Computed values

Within HSE06 ΔSCF on r²SCAN geometries, the Sr_Zr-Ti_Zr associate in monoclinic zirconium dioxide (charge -2, atom: Sr with 7 O at 2.29 to 2.51 Å, part of the defect) (remark: such values missed their lab check, which had only other elements) is found to have a core-level Sr 3d binding-energy shift (relative to Sr on Zr's site at charge -2) of 0.36 eV.

Within HSE06 ΔSCF on r²SCAN geometries, F on O's site next to Sr on Hf's site in monoclinic HfO2 [P21/c] (charge -1, on the O site with 3 Hf at 2.04 to 2.14 Å, atom: Sr with 6 O at 2.27 to 2.44 Å and 1 F at 2.30 Å, part of the defect) (remark: such values missed their lab check, which had only other elements) is found to have a core-level Sr 3d binding-energy shift (relative to Sr on Hf's site at charge -2) of 0.55 eV.